Simulation summary

* Cu2CoHfSe4 (copper cobalt hafnium selenide) (space group I-42m, #121): PET-OMat-S (machine-learned potential) compression modulus 66 GPa